crystal	symmetry	case	functional	remark	result
4H-SiC	-	O at an interstitial site complexed with H at an interstitial site, 4H polytype, charge -1, Cs symmetry, local vibrational mode: the 3rd highest of 4	r2SCAN	the structure may be metastable in r2SCAN	fraction of the mode's kinetic energy localized on the defect's H atom 0.94; vibration angle of the defect's H atom with respect to the c-axis 16 °
monoclinic HfO2	P21/c	Si on Hf's site next to a vacancy of O, charge +2, at a 3-fold site of O and a 4-fold site of O, C1 symmetry, local vibrational mode: the 2nd highest of 2	r2SCAN	may lie within the host's longitudinal optical band	fraction of the mode's kinetic energy localized on the defect's Si atom 0.28; KE(O)/KE(mode) for O at 1.67 Å from defect Si (higher ratio of 2 such atoms) 0.22; mode kinetic energy fraction on O at 1.67 Å from the defect Si atom (lower value of 2 such neighbors) 0.16; modal KE fraction (O neighbour, 1.69 Å from defect Si) 0.10; modal KE fraction (O neighbour, 1.70 Å from defect Si) 0.02
c-Si	-	H at an interstitial site complexed with a substitutional C atom, charge +1, C3v symmetry, local vibrational mode: the highest of 4, mainly a stretch of C-H	r2SCAN	-	fraction of the mode's kinetic energy localized on the defect's H atom 0.92; fraction of the mode's kinetic energy localized on the defect's C atom 0.08; angle of the mode eigenvector to a ⟨111⟩ axis at the defect's hydrogen atom 0 °